DFT results

Crystal	Space group	System	Theory	Remark	Result	expt.
Ba1 F1 Sb1 Zn1	P4/nmm	-	r2SCAN+rVV10	-	total magnetic moment per atom 0.00 μB per atom	-
RhTaO4	Cmm2	-	DFT (r2SCAN)	-	cell volume per atom 11.2 Å³ per atom	-
Ir3 Sn7 (1 1 1)	Im-3m	-	DFT (r2SCAN)	-	workfunction 4.28 eV	-
SrLaAgHgO4	P2/m	-	DFT (r2SCAN)	-	cell volume per atom 19.7 Å³ per atom	-
Cu1 Ga3 Ir2	C2	-	hybrid DFT (HSE06)	-	calculated energy band gap 0.00 eV	-
Cd23 Pt1 Se24 (2 0 -1)	C2/m	-	DFT (r2SCAN)	perhaps lowered by a distortion	specific surface energy 0.40 J/m^2	-
Ag1 Te1 (0 0 1)	Pmmn	-	r2SCAN+D4	-	specific surface energy 0.18 J/m^2	-
Pd9Au2Hg2InSb2	Cmmm	-	DFT (r2SCAN)	-	energy relative to the most stable decomposition products 34 meV per atom	-
As8 Br1 Ge15 Te3	Pm-3n	-	r2SCAN+rVV10	-	enthalpy of formation -0.01 eV atom⁻¹	-
B1 Mg2 Pt3 (1 1 0)	P4332	slab: large	DFT (r2SCAN)	-	C adsorption energy (r2SCAN) 2.68 eV	-
Ni2 Th1 Y2	Immm	-	DFT (r2SCAN)	-	crystal density 7.67 g/cm3; energy relative to the most stable decomposition products -8 meV per atom; cohesive energy per atom 5.03 eV atom⁻¹; DOS(EF) 0.83 per eV per atom	-
Cr1 S3 V1	P21/m	-	DFT (r2SCAN)	-	bulk elastic modulus 71 GPa	-
In6 Rh3 Te1 (0 1 0)	Fmm2	-	DFT (r2SCAN)	-	workfunction 4.09 eV	-
Hg5In2Te8	I-4m2	-	r2SCAN+rVV10	-	crystal density 7.19 g/cm3; energy relative to the most stable decomposition products -4 meV per atom; cohesive energy per atom 2.20 eV atom⁻¹	Hg5In2Te8 (cubic, sphalerite type, F-43m): density 7.4069 g/cm³ (calculated from lattice parameter)
Ir1 La2 (1 0 1)	Pnma	slab: large	RPBE	-	RPBE adsorption energy of CO -1.60 eV	-
Bi2 F4 S1	R-3m	-	hybrid DFT (HSE06)	-	calculated energy band gap 3.27 eV	-
Al1 F1 S1 (1 1 2)	P42/mmc	-	DFT-PBEsol	-	specific surface energy 0.83 J/m^2	-
Cu1 In8 Mg2 (0 0 1)	P4/mmm	-	DFT (r2SCAN)	-	specific surface energy 0.44 J/m^2	-
Al3 Ge3 N1 Na4 O14	Cc	-	DFT (r2SCAN)	-	stabilisation energy of the self-trapped hole relative to the delocalised hole 1.56 eV; depth of the hole polaron level 3.20 eV	-
Ge1 O6 Sr2 Ti1 (2 0 1)	P4/mmm	-	DFT (r2SCAN)	-	specific surface energy 1.26 J/m^2	-
rock-salt scandium antimonide (1 0 0)	-	-	the study of adsorption in HSE06+D4 (starting from r2SCAN's structures)	-	adsorption energy of oxygen from HSE06 with the D4 dispersion correction -0.46 eV	-
B8 magnesium oxide	-	-	r2SCAN+U	-	total magnetic moment per atom 0.00 μB per atom	-
Fe2 Mn1 Si3	Cmmm	-	DFT (r2SCAN)	the magnetic order is undecided	total magnetic moment per atom 0.08 μB per atom	-
Y4Bi2O11	C2	-	DFT (r2SCAN)	-	cell volume per atom 13.4 Å³ per atom	-